Calculated properties

r²SCAN+rVV10 run on ZnTe (zinc telluride), Zn-site vanadium finished: Bader charge of the V atom (defect charge +1) = 1.22 e, Bader charge of the V atom (defect charge 0) = 1.09 e, Bader charge of the V atom (defect charge -1) = 0.85 e